Computed values

amorphous InGaZnO4 with a low mass density of 4.75 g cm⁻³, Zn atom (neighbours O at 1.89, 1.91 and 1.93 Å; nearest metal In at 3.22 Å; 3.29 Å from the defect) at interstitial H (charge +1; as a hydroxyl; nearest metals Zn at 2.4 Å, Ga at 2.5 Å, Zn at 2.7 Å, Zn at 3.3 Å and Zn at 3.3 Å) by LAK ΔSCF on r²SCAN geometries (remark: not checked against measurements; a learned potential made the glass; includes a lasting rearrangement of the glass; without the cell's charged background, about 0.2 eV higher per unit of positive charge) => core-level Zn 2p binding-energy shift (relative to its element's mean in the defect-free film) 0.30 eV